{"formula": "wurtzite-phase Al0.67Sc0.33N(0001) layer between two molybdenum (110) contacts held at the same potential", "case": "8 cation planes thick, ordered alloy with zigzag chains of the rarer cation, bcc Mo strained to fit the film, abrupt single-domain model, with W in place of the metal of the electrode's first plane at its top interface, polarized toward the top interface, at the interface that the polarization points away from", "xc": "r2SCAN+rVV10", "remark": "not checked against measurements", "areal density of contacts between scandium in the film and molybdenum in the electrode [per nm²]": 15.7, "length of the shortest contact between scandium in the film and molybdenum in the electrode [Å]": 2.75, "mean interfacial bond length between film Sc and electrode Mo [Å]": 3.28}